1. orthorhombic Ba₂RhZn₃ (No. 69): r²SCAN absorption of a small sphere in water (400 to 700 nm) 23 μm²/μm³, absorption of a small sphere in water (700 to 1350 nm) 6.9 μm²/μm³
2. monoclinic ErScO₂Se (No. 11): r²SCAN formation energy -3.4 eV per atom